We ran GGA-PBEsol on Ta₂LiCsO₆ [#225] and found that its elastic Debye temperature θ_D is 560.9 K. We ran LDA on CsCl-type CoFe and found that its elastic Debye temperature θ_D is 509.8 K. We ran GGA-PBE on HfSiO₄ (hafnium(IV) silicate) [#216] and found that its elastic Debye temperature θ_D is 308.7 K. We ran GGA-PBEsol on Sn₂ZnCdO₆ [#146] and found that its elastic Debye temperature θ_D is 370.1 K. We ran revPBE on rock-salt sodium bromide and found that its elastic Debye temperature θ_D is 195.9 K. As measured, it has a Debye temperature of 224 K (NaCl structure, 298 K, from elastic constants). We ran WC on dhcp palladium and found that its elastic Debye temperature θ_D is 262.9 K. Experiment gives Pd (Fm-3m) a Debye temperature of 273 K. When wurtzite zinc monoxide [#186] is calculated with LDA, the elastic Debye temperature θ_D is 390.2 K. Experiment gives it a Debye temperature of 416 K (wurtzite, calorimetric, low-temperature limit). We ran PET-OMat-S (machine-learned potential) on Sn2GeSi3N8 [Pm] and found that its elastic Debye temperature θ_D is 512.2 K.